{"formula": "the reaction Sc(cyclo[CCHCHCHCH])* → Sc* + cyclo[CCHCHCHCH]* on Al/Sc-terminated Al3Sc(111) precovered with 13.8 Al per nm²", "case": "1.16 nm² cell", "xc": "optB88-vdW//rev-vdW-DF2", "remark": "this method puts whole depositions too far uphill; the surface itself rearranges", "surface reaction energy ΔE, each adsorbate in its own cell [eV]": 2.02}
{"formula": "Si dangling bond (backed by two N and one O) with P in place of the Si near the interface of SiO2 on Si3N4", "case": "within non-crystalline Si3N4, 0.7 Å from interface no. 2", "xc": "HSE06", "remark": "one site in one model; the defect moves or rebonds away from this site", "total spin magnetisation in charge state +2 [μB]": 0.00, "length of the shortest bond formed by the P atom, with O, charge state +2 [Å]": 1.494, "q_IAO(P), charge state +2 [e]": 1.82}
{"formula": "parallel bilayer InSe sliding from the AbbA BccB to the AbbA CaaC configuration", "case": "-1% in-plane biaxial strain, sites labeled bottom to top, uppercase for anions and lowercase for cations", "xc": "LDA", "remark": "not checked against measurements", "cell parameter a (kept at the isolated-layer value, including the applied strain) [Å]": 3.912, "change in electrostatic potential difference across the slab (vacuum above minus vacuum below) [mV]": 36.8, "switchable 2D polarization (half the absolute change in out-of-plane dipole moment per unit area) [pC/m]": 0.163, "sliding barrier ΔE [meV per unit cell]": 19.50, "area-normalised energy barrier to interlayer sliding [meV/Å²]": 1.472, "τ_max for interlayer sliding [MPa]": 335}
{"formula": "the reaction 13/5 Al(CH3CH(CH2)CH3)3(g) + Ni(CH2CHCH2)Cp(g) → NiAl(s) + 8/5 AlCp(g) + 39/5 CH3C(CH2)CH3(g) + 49/10 H2(g)", "xc": "rev-vdW-DF2", "remark": "this method missed its lab check, putting depositions too far uphill", "electronic reaction energy ΔEr [eV]": 5.03, "free energy of reaction, ΔGr, at 200 °C and a partial pressure of 1 bar for each gas [eV]": -3.66, "free energy of reaction, ΔGr, at 300 °C and a partial pressure of 1 bar for each gas [eV]": -5.19, "free energy of reaction, ΔGr, at 400 °C and a partial pressure of 1 bar for each gas [eV]": -6.72}
{"formula": "amorphous SiO2 with 4.1 OH per nm²", "case": "reaction [C2H5O]* + MoF6 → F* + [C2H5O]MoF5 at a full inhibitor layer of ethanol (bound by EtOH + OH* → C2H5O* + H2O; 3.4 per nm²), less one molecule per cell,, 1.45 nm² cell", "xc": "optB88-vdW//r2SCAN+rVV10", "remark": "not checked against measurements; one patch of a glass that a learned potential made; the slab has a lower form", "transition-state energy relative to the separated reactants [eV]": 0.83, "activation barrier from the adsorbed state [eV]": 1.26, "reaction energy from the separated reactants to the adsorbed products [eV]": -0.97, "ΔEr for non-interacting reactants going to non-interacting products [eV]": -0.41}
{"formula": "amorphous In-Zn oxide (In:Zn = 1:5)", "case": "In atom (neighbours O at 2.12, 2.16, 2.19 and 2.32 Å; H at 1.82 Å; nearest metal Zn at 3.06 Å; 1.82 Å from the defect) at an O vacancy holding one H (charge +1; as H on metal; the missing O was bonded to 3 In; nearest metals In at 2.1 Å, In at 2.2 Å, In at 2.9 Å, In at 3.5 Å and Zn at 3.6 Å)", "xc": "r2SCAN", "remark": "such values missed their lab check, which had only other elements; a learned potential made the glass", "QCC C_Q for In-115 [MHz]": 288, "quadrupole asymmetry parameter η": 0.68}
{"formula": "freestanding monolayer 2H-WSe2 with CH2 at the Se site", "xc": "r2SCAN+rVV10", "remark": "not checked against measurements", "formation energy when neutral (from graphite, H2 gas and solid Se) [eV]": 1.74}
{"formula": "amorphous InGaZnO_x (In/Ga/Zn molar ratio 3/2/1)", "case": "O atom (bonded to 3 In and 1 Zn; 3.61 Å from the defect) at interstitial H (charge -1; as a hydroxyl; nearest metals In at 2.6 Å, In at 2.7 Å, In at 2.9 Å, In at 2.9 Å and Ga at 3.2 Å)", "xc": "HSE06 on r2SCAN geometries", "remark": "such values missed their lab check; a learned potential made the glass; it may ionize in a larger cell; metals trap two of the electrons, and in HSE06 such forms are almost never as stable as charge +1", "¹⁷O QCC (C_Q) [MHz]": 3.78}